First-principles data

According to optB88-vdW, the Sb_Se defect in NbSeTe in No. 164 (1 in every 8 substituted) has a density of states N(E) averaged over approximately E_F ± 0.4 eV of 0.694 states/eV per atom.